- lithium nickel oxide (LiNiO<sub>2</sub>) [C2/m, monoclinic], (10-1) facet: r²SCAN surface energy 0.64 J/m2
- Re<sub>2</sub>Be (310) surface [I4/mcm, tetragonal]: r²SCAN surface energy 3.82 J/m2
- TaCsTe3 [P6_3/mmc, hexagonal], (11-20) facet: r²SCAN+rVV10 surface energy 0.23 J/m2
- GeMoO4 [C2/m], (20-1) surface: r²SCAN surface energy 1.21 J/m2
- Co3Zn2Ge2 [R-3m], (01-15) surface: r²SCAN surface energy 1.26 J/m2
- Ca<sub>3</sub>Al<sub>2</sub>P<sub>4</sub> (001) surface [C2/c, monoclinic]: r²SCAN surface energy 0.80 J/m2
- magnesium tetraboride (MgB<sub>4</sub>) [Pnma, orthorhombic], (210) facet: r²SCAN+rVV10 surface energy 2.02 J/m2
- calcium thiocyanate (Ca(SCN)<sub>2</sub>) [C2/c, monoclinic], (201) facet: r²SCAN surface energy 0.21 J/m2
- TiSi2-type titanium digermanide (010) surface: r²SCAN surface energy 1.31 J/m2
- Mg<sub>2</sub>OsH<sub>4</sub> (100) surface [Cmcm, orthorhombic]: r²SCAN+rVV10 surface energy 1.02 J/m2
- Ca<sub>3</sub>NBr<sub>3</sub> (100) surface [P2<sub>1</sub>/m, monoclinic]: r²SCAN+rVV10 surface energy 0.32 J/m2
- Mg2Ir6B [Fm-3m], (111) surface: r²SCAN surface energy 2.12 J/m2
- corundum-type gallium oxide (0001) surface: r²SCAN surface energy 1.23 J/m2
- NaCaCl<sub>3</sub> (10-14) surface [R-3, rhombohedral]: r²SCAN+rVV10 surface energy 0.33 J/m2
- Sc<sub>11</sub>Ru<sub>4</sub> (100) surface [Fm-3m, cubic]: r²SCAN surface energy 1.56 J/m2
- Hf<sub>6</sub>Zn<sub>7</sub> (01-15) surface [R-3m, rhombohedral]: r²SCAN surface energy 1.93 J/m2
- chalcopyrite zinc tin arsenide (100) surface [I-42d, tetragonal]: r²SCAN+rVV10 surface energy 0.84 J/m2
- Ba(BrO<sub>3</sub>)<sub>2</sub>·H<sub>2</sub>O (10-1) surface [C2/c, monoclinic]: r²SCAN surface energy 0.31 J/m2
- η-manganese(II) nitride (001) surface [I4/mmm, tetragonal]: r²SCAN surface energy 1.21 J/m2
- Nd<sub>2</sub>Fe<sub>15</sub>Co<sub>2</sub> (11-20) surface [R-3m, rhombohedral]: r²SCAN surface energy 1.90 J/m2
- LaHf<sub>3</sub>N<sub>4</sub> (10-11) surface [P6<sub>3</sub>/mmc, hexagonal]: r²SCAN surface energy 1.91 J/m2
- HfMoP [P-62m], (11-21) surface: r²SCAN surface energy 2.30 J/m2
- Ca<sub>2</sub>NdFeO<sub>6</sub> (11-3) surface [Pc, monoclinic]: r²SCAN surface energy 1.08 J/m2
- tetragonal TlInSe2 [I4/mcm], (100) surface: r²SCAN+rVV10 surface energy 0.34 J/m2
- Mg<sub>2</sub>Rh<sub>3</sub>Bi (01-12) surface [P-3m1, trigonal]: r²SCAN surface energy 1.21 J/m2
- HfMn6Sn6 [P6/mmm], (10-10) surface: r²SCAN surface energy 0.99 J/m2
- NaLi2Bi [Fm-3m], (111) surface: r²SCAN (remark: may be polar) surface energy 0.60 J/m2
- P<sub>4</sub>O<sub>7</sub>Se (11-1) surface [P-1, triclinic]: r²SCAN+rVV10 surface energy 0.17 J/m2
- MgTi<sub>4</sub>O<sub>8</sub> (100) surface [F-43m, cubic]: r²SCAN surface energy 0.77 J/m2
- strontium hydroxide (Sr(OH)<sub>2</sub>) [Pnma, orthorhombic], (101) facet: r²SCAN+rVV10 surface energy 0.45 J/m2
- Sc3CuGa2 [P-3m1], (01-13) surface: r²SCAN surface energy 1.39 J/m2
- C14 TiZn<sub>2</sub> (21-30) surface [P6<sub>3</sub>/mmc, hexagonal]: GGA-PBEsol surface energy 1.87 J/m2